Calculated properties

DFT (r2SCAN) gives trigonal BaInIO₆ in #149 a per-atom electron population of the occupied Ba(5p) states of 5.9, a band center ε_5p − E_VBM of occupied Ba states of -9.98 eV, a per-atom electron population of the occupied In(5s) states of 0.5, a band center ε_5s − E_VBM of occupied In states of -4.77 eV, a per-atom electron population of the occupied In(5p) states of 0.7 and a band center ε_5p − E_VBM of occupied In states of -3.21 eV.
DFT (r2SCAN) predicts that monoclinic Sc₆C₂PSe₃ in #12 has a per-atom electron population of the occupied Sc(3d) states of 1.8, an occupied Sc 3d band center relative to the Fermi level of -3.24 eV, a per-atom electron population of the occupied C(2p) states of 3.6, an occupied C 2p band center relative to the Fermi level of -2.32 eV, a per-atom electron population of the occupied P(3p) states of 4.1 and an occupied P 3p band center relative to the Fermi level of -3.30 eV.
DFT (r2SCAN) gives tetragonal Ta₂NbW in #123 a per-atom electron population of the occupied Ta(5d) states of 4.0, an occupied Ta 5d band center relative to the Fermi level of -1.86 eV, a per-atom electron population of the occupied Nb(4d) states of 4.3, an occupied Nb 4d band center relative to the Fermi level of -1.80 eV, a per-atom electron population of the occupied W(5d) states of 5.0 and an occupied W 5d band center relative to the Fermi level of -1.93 eV.
DFT (r2SCAN) predicts that Ni3Pd3Se8 in R-3m has a per-atom electron population of the occupied Ni(3d) states of 8.7, an occupied Ni 3d band center relative to the Fermi level of -2.18 eV, a per-atom electron population of the occupied Pd(4d) states of 8.8, an occupied Pd 4d band center relative to the Fermi level of -3.97 eV, a per-atom electron population of the occupied Se(4p) states of 4.4 and an occupied Se 4p band center relative to the Fermi level of -3.91 eV.
DFT (r2SCAN) gives orthorhombic Pb₄Sn₂Sb₂O₁₃ in #44 a per-atom electron population of the occupied Sn(5p) states of 0.9, a band center ε_5p − E_VBM of occupied Sn states of -4.06 eV, a per-atom electron population of the occupied Sb(5s) states of 0.7, a band center ε_5s − E_VBM of occupied Sb states of -8.35 eV, a per-atom electron population of the occupied Sb(5p) states of 1.1 and a band center ε_5p − E_VBM of occupied Sb states of -4.87 eV.
r2SCAN+rVV10 gives YZnInTe3 in P21/m a per-atom electron population of the occupied Y(4d) states of 1.9, a per-atom electron population of the occupied Zn(3d) states of 10, a band center ε_3d − E_VBM of occupied Zn states of -7.63 eV, a per-atom electron population of the occupied In(5s) states of 1.9, a band center ε_5s − E_VBM of occupied In states of -3.53 eV and a per-atom electron population of the occupied In(5p) states of 1.1.
DFT (r2SCAN) gives ZrNiGa5 in P4/mmm a per-atom electron population of the occupied Ga(4p) states of 2.1 and an occupied Ga 4p band center relative to the Fermi level of -4.35 eV.
r2SCAN+rVV10 gives monoclinic NiPtS₄ in #12 a per-atom electron population of the occupied Ni(3d) states of 8.5, an occupied Ni 3d band center relative to the Fermi level of -3.24 eV, a per-atom electron population of the occupied Pt(5d) states of 8.2, an occupied Pt 5d band center relative to the Fermi level of -4.68 eV, a per-atom electron population of the occupied S(3p) states of 4.4 and an occupied S 3p band center relative to the Fermi level of -3.97 eV.
DFT (r2SCAN) gives orthorhombic TaV₃C in #62 a per-atom electron population of the occupied Ta(5d) states of 4.0, an occupied Ta 5d band center relative to the Fermi level of -2.17 eV, a per-atom electron population of the occupied V(3d) states of 4.0, an occupied V 3d band center relative to the Fermi level of -1.79 eV, a per-atom electron population of the occupied C(2p) states of 3.5 and an occupied C 2p band center relative to the Fermi level of -4.35 eV.
DFT (r2SCAN) predicts that monoclinic Li₄IrTcO₆ in #5 has a per-atom electron population of the occupied Ir(5d) states of 6.9, a band center ε_5d − E_VBM of occupied Ir states of -3.68 eV, a per-atom electron population of the occupied Tc(4d) states of 4.8, a band center ε_4d − E_VBM of occupied Tc states of -4.28 eV, a per-atom electron population of the occupied O(2p) states of 5.0 and a band center ε_2p − E_VBM of occupied O states of -4.36 eV.
r2SCAN+rVV10 predicts that Hg3(SO4)2(OH)2·H2O in C2/c has a per-atom electron population of the occupied Hg(5d) states of 9.9, a band center ε_5d − E_VBM of occupied Hg states of -4.78 eV, a per-atom electron population of the occupied H(1s) states of 0.3, a band center ε_1s − E_VBM of occupied H states of -6.84 eV, a per-atom electron population of the occupied S(3p) states of 1.2 and a band center ε_3p − E_VBM of occupied S states of -6.25 eV.
DFT (r2SCAN) gives orthorhombic Sc₃SbP in #59 a per-atom electron population of the occupied P(3p) states of 4.1 and an occupied P 3p band center relative to the Fermi level of -3.66 eV.
DFT (r2SCAN) predicts that Au3InSb in Cmcm has a per-atom electron population of the occupied Sb(5s) states of 1.8, an occupied Sb 5s band center relative to the Fermi level of -9.61 eV, a per-atom electron population of the occupied Sb(5p) states of 3.4 and an occupied Sb 5p band center relative to the Fermi level of -3.48 eV.
r2SCAN+U predicts that Bi2MnPdO6 in R3 has a per-atom electron population of the occupied Pd(4d) states of 8.0, a band center ε_4d − E_VBM of occupied Pd states of -4.02 eV, a per-atom electron population of the occupied O(2p) states of 5.0 and a band center ε_2p − E_VBM of occupied O states of -3.75 eV.
r2SCAN+U predicts that triclinic CuCoP₂O₇ in #1 has a per-atom electron population of the occupied O(2p) states of 5.1 and a band center ε_2p − E_VBM of occupied O states of -3.93 eV.
DFT (r2SCAN) predicts that K2H7P3O9 in P-1 has a per-atom electron population of the occupied K(3p) states of 6.0, a band center ε_3p − E_VBM of occupied K states of -10.27 eV, a per-atom electron population of the occupied H(1s) states of 0.7, a band center ε_1s − E_VBM of occupied H states of -4.50 eV, a per-atom electron population of the occupied P(3p) states of 1.5 and a band center ε_3p − E_VBM of occupied P states of -4.76 eV.
DFT (r2SCAN) gives Sr2Ir3Sn in R-3m a per-atom electron population of the occupied Ir(5d) states of 8.3, an occupied Ir 5d band center relative to the Fermi level of -2.12 eV, a per-atom electron population of the occupied Sn(5s) states of 1.4, an occupied Sn 5s band center relative to the Fermi level of -8.25 eV, a per-atom electron population of the occupied Sn(5p) states of 3.0 and an occupied Sn 5p band center relative to the Fermi level of -3.52 eV.
DFT (r2SCAN) gives tetragonal Y₅Ru₃ in #140 a per-atom electron population of the occupied Y(4d) states of 1.9, an occupied Y 4d band center relative to the Fermi level of -1.72 eV, a per-atom electron population of the occupied Ru(4d) states of 7.6 and an occupied Ru 4d band center relative to the Fermi level of -1.75 eV.
r2SCAN+rVV10 gives Sr2CeNpAs4 in P2/m a per-atom electron population of the occupied As(4s) states of 1.6, a band center ε_4s − E_VBM of occupied As states of -9.45 eV, a per-atom electron population of the occupied As(4p) states of 4.1 and a band center ε_4p − E_VBM of occupied As states of -1.40 eV.
DFT (r2SCAN) predicts that triclinic AgTiMoO₆ in #1 has a per-atom electron population of the occupied Ag(4d) states of 9.4, a band center ε_4d − E_VBM of occupied Ag states of -2.82 eV, a per-atom electron population of the occupied Ti(3d) states of 2.0, a band center ε_3d − E_VBM of occupied Ti states of -3.48 eV, a per-atom electron population of the occupied Mo(4d) states of 3.3 and a band center ε_4d − E_VBM of occupied Mo states of -4.90 eV.
DFT (r2SCAN) gives tetragonal Hf₂CoPdCu₂Al₂ in #115 a per-atom electron population of the occupied Cu(3d) states of 9.7, an occupied Cu 3d band center relative to the Fermi level of -3.65 eV, a per-atom electron population of the occupied Al(3p) states of 2.6 and an occupied Al 3p band center relative to the Fermi level of -3.28 eV.
DFT (r2SCAN) gives monoclinic InNb(PO₄)₂ in #12 a per-atom electron population of the occupied P(3p) states of 1.0, a band center ε_3p − E_VBM of occupied P states of -6.06 eV, a per-atom electron population of the occupied O(2p) states of 4.9 and a band center ε_2p − E_VBM of occupied O states of -3.93 eV.
DFT (r2SCAN) predicts that monoclinic Zr₂Au in #12 has a per-atom electron population of the occupied Zr(4d) states of 3.1, an occupied Zr 4d band center relative to the Fermi level of -1.69 eV, a per-atom electron population of the occupied Au(5d) states of 9.5 and an occupied Au 5d band center relative to the Fermi level of -5.32 eV.
DFT (r2SCAN) gives Y3AuS6 in P-1 a per-atom electron population of the occupied Y(4d) states of 1.7, a per-atom electron population of the occupied Au(5d) states of 9.1, a band center ε_5d − E_VBM of occupied Au states of -4.48 eV, a per-atom electron population of the occupied S(3p) states of 4.7 and a band center ε_3p − E_VBM of occupied S states of -2.06 eV.
DFT (r2SCAN) gives tetragonal BaCu₂SbAs in #129 a per-atom electron population of the occupied Ba(5p) states of 6.0, an occupied Ba 5p band center relative to the Fermi level of -13.33 eV, a per-atom electron population of the occupied Cu(3d) states of 9.8, an occupied Cu 3d band center relative to the Fermi level of -2.96 eV, a per-atom electron population of the occupied Sb(5s) states of 1.7 and an occupied Sb 5s band center relative to the Fermi level of -9.41 eV.
r2SCAN+rVV10 predicts that Cs3BiO3 in P213 has a per-atom electron population of the occupied Cs(5p) states of 5.9, a band center ε_5p − E_VBM of occupied Cs states of -7.49 eV, a per-atom electron population of the occupied Bi(6s) states of 1.4, a band center ε_6s − E_VBM of occupied Bi states of -8.20 eV, a per-atom electron population of the occupied Bi(6p) states of 1.8 and a band center ε_6p − E_VBM of occupied Bi states of -2.27 eV.
DFT (r2SCAN) gives monoclinic Pd₂Cu₂As in #15 a per-atom electron population of the occupied As(4p) states of 3.6 and an occupied As 4p band center relative to the Fermi level of -5.04 eV.
DFT (r2SCAN) predicts that cubic ScRhCu₄ in #216 has a per-atom electron population of the occupied Sc(3d) states of 1.9, an occupied Sc 3d band center relative to the Fermi level of -2.52 eV, a per-atom electron population of the occupied Rh(4d) states of 8.6, an occupied Rh 4d band center relative to the Fermi level of -1.92 eV, a per-atom electron population of the occupied Cu(3d) states of 9.7 and an occupied Cu 3d band center relative to the Fermi level of -3.28 eV.
DFT (r2SCAN) gives Nb2Pd3Cu in P4/mmm a per-atom electron population of the occupied Nb(4d) states of 4.2, an occupied Nb 4d band center relative to the Fermi level of -2.27 eV, a per-atom electron population of the occupied Pd(4d) states of 9.2, an occupied Pd 4d band center relative to the Fermi level of -3.45 eV, a per-atom electron population of the occupied Cu(3d) states of 9.8 and an occupied Cu 3d band center relative to the Fermi level of -2.18 eV.
r2SCAN+rVV10 predicts that triclinic C₂₄H₂₄Cl₂N₈O₄Pt in #2 has a per-atom electron population of the occupied Pt(5d) states of 8.5, a band center ε_5d − E_VBM of occupied Pt states of -1.78 eV, a per-atom electron population of the occupied C(2p) states of 2.6, a band center ε_2p − E_VBM of occupied C states of -5.39 eV, a per-atom electron population of the occupied O(2p) states of 4.7 and a band center ε_2p − E_VBM of occupied O states of -2.88 eV.
DFT (r2SCAN) gives monoclinic Ca₂Pt₂Au in #15 a per-atom electron population of the occupied Pt(5d) states of 9.4, an occupied Pt 5d band center relative to the Fermi level of -2.84 eV, a per-atom electron population of the occupied Au(5d) states of 9.8 and an occupied Au 5d band center relative to the Fermi level of -4.59 eV.
r2SCAN+rVV10 predicts that rhombohedral Na₃Li₃CdI₈ in #166 has a per-atom electron population of the occupied Cd(4d) states of 10, a band center ε_4d − E_VBM of occupied Cd states of -7.50 eV, a per-atom electron population of the occupied I(5p) states of 5.7 and a band center ε_5p − E_VBM of occupied I states of -1.23 eV.